GGA-PBEsol run on ScMnAsO (No. 129), neutral scandium self-interstitial, 32 atoms/cell (remark: doubtful) finished: total magnetic moment per cell = 10.6 μ_B
r²SCAN run on Y5Ag (P4/mmm), Ta substituting for Y (site 1 of 3), 1 in 20 (remark: doubtful) finished: ΔE_sub = 1.29 eV